Computed values

formula	case	functional	remark	result
NF3 adsorbed on Si(111), with one CH3 on each top Si atom	coverage 0.87 per nm², intact	RPBE-D3//r2SCAN+rVV10	not checked against measurements	ΔE_ads (negative means binding) -0.08 eV
Mo(N(CH3)2)4 adsorbed on Mo(321) precovered with 10.8 H per nm²	1.67 nm² cell	r2SCAN+rVV10//rev-vdW-DF2	the same calculation in rev-vdW-DF2 missed its lab check on clean surfaces	binding energy to the surface (negative if bound) -3.31 eV
ZrCl4 adsorbate on fluorinated anatase TiO2(001), σ(terminal F) = 4.7 nm⁻²	adsorbed without dissociation, 0.78/nm²	RPBE-D3//r2SCAN+rVV10	not checked against measurements; the real surface's reconstruction is left out	ΔE_ads (negative means binding) -0.50 eV
P(CH3)3 adsorbate on Al/Cu-terminated θ-phase CuAl2(101)	-	optB88-vdW//rev-vdW-DF2	the same calculation in rev-vdW-DF2 missed its lab check	binding energy to the surface (negative if bound) -1.22 eV; ΔEf (vs. CH4(g), PH3(g), H2(g)) 0.12 eV